DFT results

At the r²SCAN-L level, Al9CuAgPt [P4mm] shows a density of states within about 0.4 eV of the Fermi level of 0.301 states/eV per atom. At the hybrid DFT (HSE06) level, the Bi_As defect (6-fold site) in PtLa2As2 [P63/mmc] (1 in 12) shows a density of states within about 0.4 eV of the Fermi level of 0.121 states/eV per atom. According to DFT (r2SCAN), the Cr_V defect (site 2 of 3) in Ni3RuV3Si5 [R3m] (1 in 9) has a density of states within about 0.4 eV of the Fermi level of 0.474 states/eV per atom, a spin polarisation near the Fermi level of 17.01 %, a net spin moment of the cell of 8.202 μB and a largest spin moment on one atom of 3.004 μB. According to r²SCAN+rVV10, the Co_Rh defect in Rh4YCaGe4 [Cmmm] (1 in 12) has a density of states within about 0.4 eV of the Fermi level of 0.424 states/eV per atom. At the DFT (LDA) level, Al2Rh4FeMn [P4/mmm] shows a density of states within about 0.4 eV of the Fermi level of 0.592 states/eV per atom, a spin polarisation near the Fermi level of -22.71 % and a largest spin moment on one atom of 3.653 μB. At the DFT (r2SCAN) level, a neutral Ni-on-Ge antisite in Ni3Ge [P63/mmc] (24-atom cell) shows a density of states within about 0.4 eV of the Fermi level of 1.030 states/eV per atom, a spin polarisation near the Fermi level of -28.79 % and a largest spin moment on one atom of 0.758 μB. At the DFT (PBEsol) level, In substituting for Sn in Zr6PdSn2 [P31m] (1 in 6) shows a density of states within about 0.4 eV of the Fermi level of 1.003 states/eV per atom. According to DFT (PBEsol), the Zn_Al defect (2-fold site) in Al5Rh [I4/mcm] (1 in 20) has a density of states within about 0.4 eV of the Fermi level of 0.353 states/eV per atom. According to hybrid DFT (HSE06), Zr4Sb2AsP [P-3m1] has a density of states within about 0.4 eV of the Fermi level of 0.247 states/eV per atom. According to HSE12s, the In_Al defect in Al2Co3Mo [P4/mmm] (25% In) has a density of states within about 0.4 eV of the Fermi level of 0.266 states/eV per atom. According to hybrid DFT (HSE06), the Ge_S^{×} defect (site 1 of 2) in La4GeAsS2 [P2/m] (32-atom cell) has a density of states within about 0.4 eV of the Fermi level of 0.181 states/eV per atom. At the SG4 level, Nb4O5 [P42/nmc] shows a density of states within about 0.4 eV of the Fermi level of 0.320 states/eV per atom. At the DFT (PBEsol) level, the Sb_Ge defect in Pt3La3Ge [P-1] (1 in 4) shows a density of states within about 0.4 eV of the Fermi level of 0.722 states/eV per atom. According to DFT (PBEsol), Pd6BaGe4 [P-6m2] has a density of states within about 0.4 eV of the Fermi level of 0.439 states/eV per atom. At the HSE12s level, PtAu2Zn [P4mm] shows a density of states within about 0.4 eV of the Fermi level of 0.242 states/eV per atom. At the v2-sregTM level, Al5RuMo2 [P4/mmm] shows a density of states within about 0.4 eV of the Fermi level of 0.677 states/eV per atom. According to DFT (PBEsol), CuPt3La4 [Pmm2] has a density of states within about 0.4 eV of the Fermi level of 0.794 states/eV per atom. At the BEEF-vdW level, PdRh3Sr2Ge4 [P-4m2] shows a density of states within about 0.4 eV of the Fermi level of 0.622 states/eV per atom. At the vdW-DF-cx level, the Ti_Hf^{×} defect in Rh6TiHf [P4/mmm] (32-atom cell) shows a density of states within about 0.4 eV of the Fermi level of 0.928 states/eV per atom. At the HSEsol level, the Fe_Ni defect (10-fold site) in Ga2Ni4ZrLa [P-6m2] (6.25% Fe) shows a density of states within about 0.4 eV of the Fermi level of 0.471 states/eV per atom. At the DFT (r2SCAN) level, Hf substituting for Ti in Ti2Cr2AlC3 [P63/mmc] (25% Hf) shows a density of states within about 0.4 eV of the Fermi level of 0.380 states/eV per atom, a spin polarisation near the Fermi level of 33.98 %, a net spin moment of the cell of 7.537 μB and a largest spin moment on one atom of 2.083 μB. According to SG4, the V_O^{×} defect (site 1 of 2) in WNb3O6 [P1] (30-atom cell) (remark: doubtful: the cells may differ in a second way, such as a distortion that only some of them made, so their differences needn't come from the stated change) has a density of states within about 0.4 eV of the Fermi level of 0.480 states/eV per atom. At the DFT (r2SCAN) level, the V_Cs^{×} defect in CaCs4F5 [I4/m] (30-atom cell) shows a density of states within about 0.4 eV of the Fermi level of 0.153 states/eV per atom. At the hybrid DFT (HSE06) level, the Nb_Ti^{×} defect (site 2 of 2) in NbTi2Zr2N5 [R3m] (40-atom cell) (remark: doubtful: the cells may differ in a second way, such as a distortion that only some of them made, so their differences needn't come from the stated change) shows a density of states within about 0.4 eV of the Fermi level of 0.309 states/eV per atom.